compound, space group, functional, lowest optical phonon at the zone centre (negative if imaginary) [cm⁻¹]
Fe3Mn, "Pmm2, No. 25", PW91, 166.1